DFT results

When Mg14AgSn [P4/mmm] is calculated with r2SCAN, the free-carrier plasma energy without interband screening is 6.05 eV, the lowest bulk plasmon energy is 11.18 eV, the −ε′/ε″ (633 nm) is 2.3, the total solar absorptance of an opaque surface is 13 %, the daylight transmission at 10 nm thickness is 22 % and the hyperbolic bandwidth is 0.00 eV.
We ran r2SCAN on Pd2RhSi [Fmmm] and found that its free-carrier plasma energy without interband screening is 3.76 eV, its minimum unscreened plasma energy over polarizations is 3.55 eV, its lowest bulk plasmon energy is 16.76 eV, its −ε′/ε″ (633 nm) is 0.07, its total solar absorptance of an opaque surface is 39 % and its daylight transmission at 10 nm thickness is 17 %.